Calculated properties

- NaCl-type hafnium monocarbide, Pd incorporated on the Hf sublattice, 1/16 substitution: r²SCAN substitution energy 5.6 eV
- Cu2ZnSiSTe3 in Cm, As substituting for Te (site 1 of 2), 1 in 12: PET-OMat-S (machine-learned potential) substitution energy 0.4 eV